First-principles data

[HSE06 ΔSCF on r2SCAN geometries] monoclinic hafnium oxide (P2_1/c), yttrium dopant on a hafnium site paired with a sulfur dopant on an oxygen site, charge +3, on the O site with 3 Hf at 2.04 to 2.14 Å, atom: O with 1 S at 1.73 Å, 2 Hf at 2.17 to 2.34 Å and 1 Y at 2.28 Å, 1.7 Å from the defect (remark: such values missed their lab check): ΔE_B(O 1s) relative to the same site in the perfect lattice = 2.19 eV, ΔE_B(O 1s) relative to the perfect-crystal O site average = 1.94 eV
[DFT (PBEsol)] lutetium monosilicide (Cmcm), Si randomly substituted for Lu, 6.2 defects per 100 lattice sites, i.e. 12% of the Lu sublattice (remark: many defects may have changed form on relaxing): minimum interatomic distance r_min for Lu-Lu pairs = 3.34 Å, minimum interatomic distance r_min for Lu-Si pairs = 2.69 Å, minimum interatomic distance r_min for Si-Si pairs = 2.23 Å
[RPBE on r2SCAN geometries] molybdenum monocarbide (P-6m2), sodium diffusing by the vacancy mechanism, on the Mo sublattice, in a pair with one Mo vacancy (remark: not checked against measurements; activation energies built on it missed their lab check): migration barrier within the (001) plane = 3.47 eV, upper bound on the barrier to 3D long-range migration, E_m = 3.69 eV, energy of the highest solute–vacancy exchange transition state above the lowest-energy solute–vacancy pair = 1.38 eV
[optB88-vdW//rev-vdW-DF2] Langmuir–Hinshelwood step NH3* + O* → NH2* + OH* on the (111) surface of Ir precovered with 9.7 O per nm², surface cell area 1.03 nm² (remark: not checked against measurements; the layer rearranges into a higher form than its reference, and a lower one may exist; the search may have missed a lower arrangement of the layer): energy change of the surface reaction, each species adsorbed on its own = 0.64 eV
[r2SCAN meta-GGA] a Ga dangling bond (backed by three N) near the interface of SiO2 on the polar faces of Al0.25Ga0.75N, 0.6 Å into the Al0.25Ga0.75N from interface 1, the metal face, (0001), of Al0.25Ga0.75N against SiO2, total charge 0, reaction: Ga• + H2 → Ga-H + H (remark: one path at one site in one model; not checked against measurements): reaction energy from isolated reactants to isolated products = 1.29 eV
[ωB97M-V/SMD//B3LYP-D4 with no outer waters] [Sn(C2H4NO2)(OH)5]²⁻ anion in water, octahedral, singlet, ligand bound by 1 amine N; ligand, in any protonation state: glycinate: Wiberg index of the tin–amine nitrogen bond = 0.32, smallest Sn–O(hydroxide) Wiberg bond index (WBI) = 0.51, largest Wiberg index between tin and any coordinated OH⁻ = 0.54
[vdW-DF2] Ru(EtCp)2 adsorbed on bare Pd(111), coverage 0.95 per nm², intact (remark: partly dissociated, with a bond stretched by over 18%): shortest Ru-Pd bond length between adsorbate and surface = 2.70 Å
[RPBE on rescaled r2SCAN geometries] ruthenium (P6_3/mmc), Al_Ru-O_i pair, supercell of 96 sites, d_pair = 1.75 Å, no host neighbors in common, CN(O–Ru) = 3 (remark: not checked against measurements): binding energy of the complex (positive if association is favoured) = 0.815 eV
[PBE0-D3(BJ)] gas-phase reaction Hf(OMe)3(OtBu) → Hf(OMe)3 + OtBu (remark: not checked against measurements): ΔS of reaction at T = 298 K and p = 1 bar = 192 J/(mol K)
[rev-vdW-DF2] atomic Cl adsorbed on Si-terminated tetragonal WSi2(112) precovered with 4.8 CH3 per nm², surface cell area 1.24 nm² (remark: this method missed its lab check on clean surfaces): adsorption energy ΔE_ads (exothermic negative) = -2.86 eV, adsorption energy relative to that on the clean surface (positive = destabilized) = 0.96 eV
[HSE06 hybrid DFT] ordered Mg0.5Zn0.5Se (P-4m2), boron dopant on a selenium site, ordered alloy: zero-phonon line energy E_ZPL for capture of a hole by the defect with charge -1 = 1.50 eV, relaxation energy for hole capture in charge state -1 = 0.56 eV, average vibrational quantum for hole capture by a center of charge -1 = 30 meV, Huang–Rhys factor S (lower bound, hole capture, q = -1) = 18.7, classical barrier for nonradiative hole capture in charge state -1 = 0.40 eV, PL peak position for radiative hole capture by the -1 charge state = 0.95 eV
[r2SCAN on HSE06 geometries] h-boron nitride, oxygen dopant on a nitrogen site paired with antisite boron on the nitrogen sublattice, at the measured lattice, charge 0, spin 1/2, about C1 symmetry, nucleus: O with 3 B at 1.44 to 1.53 Å, part of the defect, 2.62 Å from the atom with the most spin (remark: in a test radical the isotropic part was over 25% off the all-electron value): ¹⁷O isotropic hyperfine coupling constant = -2.00 MHz, anisotropic part b of the ¹⁷O hyperfine interaction (A∥ = a_iso + 2b) = -1.36 MHz
[DFT (PBEsol)] tetragonal P42/nmc Hf0.5Zr0.5O2 co-doped with Y on 3.12% of cation sites and H on 1.56% of anion sites, relaxed lattice parameters and positions (zero stress), one Zr16Hf15YO63H SQS, no configurational averaging (remark: the same calculation in r2SCAN+rVV10 missed its lab check): energy relative to the polar o-phase (Pca2_1) = 45.4 meV per formula unit
[harmonic transition-state theory on RPBE//rev-vdW-DF2] the reaction Mo((CH3)3CN)2(N(CH3)2)2* → Mo(CH3C(CH2)(CH3)N)((CH3)3CN)(N(CH3)2)2* + H* on Si-terminated tetragonal MoSi2(112) precovered with 2.4 N(CH3)2 per nm², 1.65 nm² cell (remark: the layer rearranges into a higher form than its reference, and a lower one may exist; may be too fast, as any rise to the separated fragments isn't counted; the reactant is unbound in this method, so this means little): base-10 logarithm of the forward reaction rate constant in s⁻¹ at 200 °C = -9.0, base-10 logarithm of the forward reaction rate constant in s⁻¹ at 300 °C = -5.3, base-10 logarithm of the forward reaction rate constant in s⁻¹ at 400 °C = -2.8
[DD-PBE0 on HSE06 geometries] θ-alumina, silicon dopant on an aluminum site paired with a nitrogen dopant on an oxygen site, charge +1, spin 1/2, on the Al site with 4 O at a mean 1.77 Å and the O site with 3 Al at a mean 1.79 Å, about C1 symmetry, nucleus: O with 3 Al at 1.77 to 1.88 Å, 2.58 Å from the atom with the most spin: ¹⁷O isotropic hyperfine coupling constant = -23.2 MHz, anisotropic part b of the ¹⁷O hyperfine interaction (A∥ = a_iso + 2b) = -10.5 MHz, electric quadrupole interaction constant eQV_zz/h of O-17 = 2.97 MHz, ∫(ρ↑ − ρ↓) dV over the atom's Voronoi cell = 0.058 electrons
[HSE06 hybrid DFT] cubic Sc2O3 (Ia-3), N on O's site, net spin 1 μB at charge +4 and 2 μB at charge +3, in a metastable form at charge +3 (remark: it has rearranged away from the named sites; one charge is never the lowest (negative U)): generalized coordinate change ΔQ, charge states +4/+3 = 2.26 amu^½ Å, largest atom displacement on changing charge state, +4/+3 = 0.17 Å
[r2SCAN meta-GGA] quartz (silica) (P3_221), sulfur dopant on an oxygen site paired with a nitrogen dopant on an oxygen site, energetically preferred configuration in each charge state (remark: not checked against measurements): relaxation volume of the defect with charge 0 = 20.5 Å³
[r2SCAN + T-matrix and Boltzmann transport] zinc-blende InAs (F-43m), Mo on In's site, charge +1, 2 unpaired electrons, no free-carrier scattering, 1e20 defects/cm³ (remark: this method missed its lab check on dopants that give free carriers; the defect's scattering is probably a little low; leaves out scattering by the defect's spin or reorientation; the host's gap nearly or wholly closes in this functional): average phonon-defect scattering rate at 0.5 THz = 0.034 ns⁻¹, average phonon-defect scattering rate at 1 THz = 1.5 ns⁻¹, average phonon-defect scattering rate at 1.5 THz = 18 ns⁻¹, average phonon-defect scattering rate at 2 THz = 57 ns⁻¹
[HSE06 hybrid DFT] 4H-SiC (P63mc), As on Si's site next to Mg on Si's site, 4H polytype, charge 0, spin 1/2, on the quasi-cubic site of Si and the quasi-cubic site of Si, about C1 symmetry, nucleus: Mg with 4 C at 2.06 to 2.17 Å, part of the defect, 2.17 Å from the atom with the most spin (remark: the isotropic part lacks core polarization): principal value of A(²⁵Mg) with the lowest magnitude = -3.04 MHz, ²⁵Mg principal hyperfine coupling constant of intermediate magnitude = 7.36 MHz, principal value of A(²⁵Mg) with the greatest magnitude = 7.38 MHz
[HSE06 on r2SCAN+rVV10 geometries] Sc-doped polar orthorhombic HfO2 (Pca2₁) with Sc on 6.25% of cation sites and charge-compensating vacancies on 1.56% of O sites, lattice-matched to the polar phase's (001) plane under -2% biaxial strain, own minimum-energy orientation, cation disorder from a single Hf30Sc2O63 SQS (remark: not checked against measurements): calculated band gap (counting any defect levels) = 5.09 eV
[HSE06 hybrid DFT] N on O's site with added H near the interface of amorphous Al2O3 on amorphous InGaZnO4, 0.2 Å into the amorphous InGaZnO4 from interface 1 (remark: one site in one model; a metastable level; the glass itself may hold the carrier; the passivant doesn't stay bonded at the defect; includes a wider rearrangement of the stack; its depth differs with its charge; this method missed its lab check): (+5/+4) charge transition level above the VBM of amorphous InGaZnO4 = 2.48 eV, (+4/+3) charge transition level above the VBM of amorphous InGaZnO4 = 2.44 eV
[DFT (PBEsol)] a-InGaZnO4 with 6.9 surface OH sites per nm², band of the Ti-Cl stretch of Cl bonded to Ti (mixed with the Ti-O stretch of OH bonded to Ga and Ti; the higher in wavenumber of 2 such; one mode per cell) at the reacting site after the step O-H* + TiCl4 → O-TiCl3* + HCl, cell area 1.2 nm² (remark: not checked against measurements; one small patch, and a learned potential made the glass; the product may have lower forms; rough, from few k-points): infrared intensity per cell, sum of the two in-plane polarizations = 14 km/mol
[r2SCAN meta-GGA] cadmium sulfide (F-43m), under uniaxial tension along [110], all other stress components relaxed: deformation energy ΔE at 1% strain in tension = 0.4 meV per atom, deformation energy ΔE at 2.5% strain in tension = 2.4 meV per atom, deformation energy ΔE at 5% strain in tension = 9.1 meV per atom, deformation energy ΔE at 7.5% strain in tension = 19.6 meV per atom, deformation energy ΔE at 10% strain in tension = 33.1 meV per atom, deformation energy ΔE at 12.5% strain in tension = 49.0 meV per atom
[harmonic transition-state theory on rev-vdW-DF2] elementary step RhCl(PF3)2* → Rh(PF3)2* + Cl* on Al-covered Rh(111) with 11.4 preadsorbed Al atoms per nm², surface cell area 1.57 nm² (remark: this method missed its lab check on clean surfaces' barriers; the surface itself rearranges; the layer rearranges into a lower form than its reference; an adsorbed state may be short-lived; it may split as it lands; counts from the reactant's rearranged layer; the top may be too high, as its layer is in a higher form than the reactant's; the search may have missed a lower arrangement of the layer; may be too fast, as any rise to the separated fragments isn't counted): base-10 logarithm of the forward reaction rate constant in s⁻¹ at 200 °C = 11.9, base-10 logarithm of the forward reaction rate constant in s⁻¹ at 300 °C = 12.0, base-10 logarithm of the forward reaction rate constant in s⁻¹ at 400 °C = 12.1
[r2SCAN meta-GGA] polar orthorhombic (Pca21) ZrO2 with Sn on 6.25% of the cation sites, (111) film at 0% biaxial strain, one quasi-random Zr30Sn2O64 cell, uniform polarization reversal with oxygen crossing the cation planes, through Pbcm (remark: not checked against measurements): polarization reversal barrier = 147.2 meV per formula unit, E_reversed − E_initial (dopants fixed in place) = 0.2 meV per formula unit, half the switched polarization along c = 70.9 μC/cm2
[r2SCAN with semicore states] amorphous InGaZnO_x (In/Ga/Zn molar ratio 3/2/1), Zn atom (bonded to 4 O at 1.88 to 2.01 Å), pristine structure from quench run 3 (remark: such values missed their lab check; a learned potential made the glass): zinc-67 quadrupolar coupling C_Q = -23.6 MHz
[r2SCAN meta-GGA] amorphous In-Ga-Zn oxide (In:Ga:Zn = 1:2:1), Ga atom (with a share of the trapped electrons; neighbours O at 1.92, 1.92 and 1.99 Å; nearest metal Zn at 2.44 Å; 1.73 Å from the defect) at an O vacancy holding one H (charge -1; as H on metal; the missing O was bonded to 2 In and 1 Ga; nearest metals Zn at 1.6 Å, Ga at 1.7 Å, In at 2.3 Å, In at 2.5 Å and In at 3.7 Å) (remark: not checked against measurements; a learned potential made the glass; metals trap two of the electrons, and in HSE06 such forms are almost never as stable as charge +1; without the cell's charged background, about 0.2 eV higher per unit of positive charge; with the core hole its sign may differ): Ga 1s binding energy shift without final-state effects, relative to the Ga average in the defect-free film = -0.22 eV, initial-state gallium 1s core-electron binding energy minus that of the same atom without the defect = -0.12 eV
[DD-RSH-CAM] ordered Ga0.75Al0.25P (P-43m), rhodium dopant on a gallium site, ordered alloy (remark: less sure for a partly filled d or f shell; a charge may not be stable): transition level ε(-/2-) measured from the VBM = 2.16 eV, transition level ε(-/2-) measured down from the CBM = 0.22 eV
[RPBE on r2SCAN geometries] RuAl (Pm-3m), dissolved Rh, rich limits set by the pure elements or spontaneous vacancies, ignoring other compounds (remark: the same calculation in r2SCAN missed its lab check): equilibrium E_a for Ru-vacancy-assisted diffusion from the ground-state site, Ru-rich = 3.66 eV, equilibrium E_a for Ru-vacancy-assisted diffusion from the ground-state site, Al-rich = 2.39 eV
[ωB97M-V/SMD//B3LYP-D4] Ga-P bond oxidation in an aqueous medium with HO2⁻ as the oxidant (GaP represented by a Ga(OH)2(H2O)-PH2 cluster), stepwise oxidation mechanism, 3 additional explicit waters, etchant concentration 1 mol/L (remark: this method missed its lab check; probably too high, as this functional overestimates saddles with a long O-O bond; the metal has fewer neighbors than in many solids, so may react far more easily than its film; the metal may hold too few waters; ωB97M-V's barriers on metals are below measured ones): gas-phase electronic energy term in the Gibbs free energy barrier ΔG‡ at 25 °C = 164.8 kJ/mol, continuum solvation contribution to ΔG‡ at 25 °C = -34.3 kJ/mol, thermal contribution to the activation enthalpy (excluding zero-point energy) at 25 °C = 4.3 kJ/mol, −TΔ‡S (25 °C) = -10.3 kJ/mol
[rev-vdW-DF2//r2SCAN+rVV10] Si(100)-(2×1), with one H on each dimer atom, reaction Si-H* + SiH2(NHtBu)2 → Si-SiH2(NHtBu)* + tBuNH2 (ligand exchange on a hydrogen-ended surface), 1.18 nm² cell (remark: not checked against measurements; a lower path may exist; crowded by its periodic images; the saddle may be that of another motion): activation energy from the adsorbed state = 1.18 eV, barrier height measured from the separated reactants = 0.58 eV, barrier for the reverse step from an intermediate = 0.80 eV, overall E_a (max. rise from any state to a later state, incl. desorption) = 1.18 eV
[RPBE] W5Si3 (I4/mcm), W5Si3-type structure, in tension along [110], other stresses relaxed (remark: past the first instability in r2SCAN): true tensile stress at 12.5% strain = 24.2 GPa, true tensile stress at 15% strain = 24.7 GPa, true tensile stress at 17.5% strain = 24.7 GPa, true tensile stress at 20% strain = 23.8 GPa